r²SCAN+rVV10 run on pyridine adsorbed on Si(100)-(2×1), with one NH2 and one H on each dimer, and every NH2 on the same side of the row, coverage 0.85 × 10¹⁴ cm⁻², molecular state finished: adsorption-induced deformation energy of the surface = 0.08 eV, ΔE_def of the adsorbate = 0.00 eV, adsorbate-surface interaction energy relative to the deformed fragments = -0.57 eV, dispersion component of the adsorption energy from the nonlocal correlation functional = -0.25 eV
r²SCAN+rVV10 run on NMe3 adsorbed on bare CoSi2(111), ending in a Si-Co-Si trilayer, coverage 0.91 per nm², intact finished: adsorption-induced deformation energy of the surface = 0.07 eV, ΔE_def of the adsorbate = 0.10 eV, adsorbate-surface interaction energy relative to the deformed fragments = -1.62 eV, dispersion component of the adsorption energy from the nonlocal correlation functional = -0.41 eV
r²SCAN+rVV10 run on WOCl4 adsorbed on amorphous Al2O3 with 7.2 OH per nm², coverage 0.90 per nm², intact (remark: one small patch, and a learned potential made the glass; the surface is metastable, as it has a lower form; a bond of the surface opens) finished: adsorption-induced deformation energy of the surface = 0.27 eV, ΔE_def of the adsorbate = 0.37 eV, adsorbate-surface interaction energy relative to the deformed fragments = -2.35 eV, dispersion component of the adsorption energy from the nonlocal correlation functional = -0.46 eV, change in zero-point vibrational energy on adsorption = 0.01 eV, highest-frequency harmonic mode of the adsorbate = 1036 cm^-1
r²SCAN+rVV10 run on AlMe3 adsorbed on bare Ru(0001), coverage 0.99 × 10¹⁴ cm⁻², molecular state (remark: at best metastable, as a reacted form is lower in r2SCAN+rVV10) finished: adsorption-induced deformation energy of the surface = 0.29 eV, ΔE_def of the adsorbate = 1.12 eV, adsorbate-surface interaction energy relative to the deformed fragments = -3.70 eV, dispersion component of the adsorption energy from the nonlocal correlation functional = -0.64 eV
r²SCAN+rVV10 run on GeCl4 adsorbed on α-quartz SiO2(0001) with 9.7 × 10¹⁴ geminal silanols per cm², coverage 0.70 × 10¹⁴ cm⁻², molecular state finished: adsorption-induced deformation energy of the surface = 0.01 eV, ΔE_def of the adsorbate = 0.01 eV, adsorbate-surface interaction energy relative to the deformed fragments = -0.43 eV, dispersion component of the adsorption energy from the nonlocal correlation functional = -0.28 eV, change in zero-point vibrational energy on adsorption = 0.01 eV, highest-frequency harmonic mode of the adsorbate = 444 cm^-1
r²SCAN+rVV10 run on OH adsorbed on bare GaAs(110), coverage 0.74 per nm², intact finished: adsorption-induced deformation energy of the surface = 1.12 eV, ΔE_def of the adsorbate = 0.00 eV, adsorbate-surface interaction energy relative to the deformed fragments = -3.75 eV, dispersion component of the adsorption energy from the nonlocal correlation functional = -0.08 eV, change in zero-point vibrational energy on adsorption = 0.12 eV, highest-frequency harmonic mode of the adsorbate = 3769 cm^-1
r²SCAN+rVV10 run on WOCl4 adsorbed on Ir(111), with a quarter layer of O in fcc hollows (2×2), coverage 0.98 per nm², intact (remark: partly dissociated, with a bond stretched by over 18%; at best metastable, as a reacted form is lower in r2SCAN+rVV10; a bond of the surface opens) finished: adsorption-induced deformation energy of the surface = 2.04 eV, ΔE_def of the adsorbate = 3.26 eV, adsorbate-surface interaction energy relative to the deformed fragments = -8.00 eV, dispersion component of the adsorption energy from the nonlocal correlation functional = -0.68 eV, change in zero-point vibrational energy on adsorption = 0.02 eV, highest-frequency harmonic mode of the adsorbate = 1025 cm^-1
r²SCAN+rVV10 run on N2 on an initially clean (010) face of NiSi, orthorhombic Pnma cell, shortest axis b, coverage 0.89 × 10¹⁴ cm⁻², molecular state (remark: the thin slab distorts; the surface is metastable, as it has a lower form) finished: adsorption-induced deformation energy of the surface = 0.16 eV, ΔE_def of the adsorbate = 0.01 eV, adsorbate-surface interaction energy relative to the deformed fragments = -0.72 eV, dispersion component of the adsorption energy from the nonlocal correlation functional = -0.12 eV, change in zero-point vibrational energy on adsorption = 0.05 eV, highest-frequency harmonic mode of the adsorbate = 2277 cm^-1
r²SCAN+rVV10 run on Sn(NMe2)4 adsorbed on bare Co(0001), coverage 0.68 per nm², intact (remark: at best metastable, as a reacted form is lower in r2SCAN+rVV10) finished: adsorption-induced deformation energy of the surface = 0.58 eV, ΔE_def of the adsorbate = 1.58 eV, adsorbate-surface interaction energy relative to the deformed fragments = -4.63 eV, dispersion component of the adsorption energy from the nonlocal correlation functional = -1.29 eV
r²SCAN+rVV10 run on SiH4 adsorbed on bare cubic TaN(100), distorted, coverage 0.65 per nm², intact (remark: distant slab atoms move, so it may depend on the cell's size; the thin slab distorts; the surface is metastable, as it has a lower form; at best metastable, as a reacted form is lower in r2SCAN+rVV10) finished: adsorption-induced deformation energy of the surface = 0.47 eV, ΔE_def of the adsorbate = 3.11 eV, adsorbate-surface interaction energy relative to the deformed fragments = -4.81 eV, dispersion component of the adsorption energy from the nonlocal correlation functional = -0.30 eV, change in zero-point vibrational energy on adsorption = 0.04 eV, highest-frequency harmonic mode of the adsorbate = 2118 cm^-1
r²SCAN+rVV10 run on atomic hydrogen on the bare Cu2O(111) surface, coverage of 0.81 nm⁻² (remark: distant slab atoms move, so it may depend on the cell's size; the surface is metastable, as it has a lower form) finished: adsorption-induced deformation energy of the surface = 0.24 eV, adsorbate-surface interaction energy relative to the deformed fragments = -2.62 eV, dispersion component of the adsorption energy from the nonlocal correlation functional = -0.03 eV, change in zero-point vibrational energy on adsorption = 0.18 eV, highest-frequency harmonic mode of the adsorbate = 1748 cm^-1
r²SCAN+rVV10 run on Hf(NMe2)4 adsorbed on W(110), with half a layer of O in threefold hollows (2×1), coverage 0.88 per nm², intact (remark: partly dissociated, with a bond stretched by over 18%; at best metastable, as a reacted form is lower in r2SCAN+rVV10) finished: adsorption-induced deformation energy of the surface = 0.82 eV, ΔE_def of the adsorbate = 2.91 eV, adsorbate-surface interaction energy relative to the deformed fragments = -6.75 eV, dispersion component of the adsorption energy from the nonlocal correlation functional = -1.42 eV
r²SCAN+rVV10 run on ethylenediamine adsorbed on bare Cu(111), coverage 1.14 × 10¹⁴ cm⁻², molecular state finished: adsorption-induced deformation energy of the surface = 0.13 eV, ΔE_def of the adsorbate = 0.23 eV, adsorbate-surface interaction energy relative to the deformed fragments = -1.81 eV, dispersion component of the adsorption energy from the nonlocal correlation functional = -0.42 eV
r²SCAN+rVV10 run on BF3 bound to hydroxylated bixbyite-phase Y2O3(111), areal density of bridging OH 3.1/nm², coverage 0.52 × 10¹⁴ cm⁻², molecular state finished: adsorption-induced deformation energy of the surface = 0.56 eV, ΔE_def of the adsorbate = 2.49 eV, adsorbate-surface interaction energy relative to the deformed fragments = -6.15 eV, dispersion component of the adsorption energy from the nonlocal correlation functional = -0.23 eV, change in zero-point vibrational energy on adsorption = 0.02 eV, highest-frequency harmonic mode of the adsorbate = 1164 cm^-1
r²SCAN+rVV10 run on HF/F-terminated TiN(111), the F filling every site of the would-be next N layer, coverage 1.08 × 10¹⁴ cm⁻², molecular state (remark: an idealized termination) finished: adsorption-induced deformation energy of the surface = 0.02 eV, ΔE_def of the adsorbate = 0.01 eV, adsorbate-surface interaction energy relative to the deformed fragments = -0.19 eV, dispersion component of the adsorption energy from the nonlocal correlation functional = -0.06 eV, change in zero-point vibrational energy on adsorption = 0.05 eV, highest-frequency harmonic mode of the adsorbate = 3955 cm^-1
r²SCAN+rVV10 run on EtOH adsorbed on GaN(0001), with NH2 on three in four of the top Ga atoms and NH3 on the rest, coverage 0.95 × 10¹⁴ cm⁻², molecular state (remark: the slab has an unscreened polarization field) finished: adsorption-induced deformation energy of the surface = 0.11 eV, ΔE_def of the adsorbate = 0.02 eV, adsorbate-surface interaction energy relative to the deformed fragments = -0.61 eV, dispersion component of the adsorption energy from the nonlocal correlation functional = -0.19 eV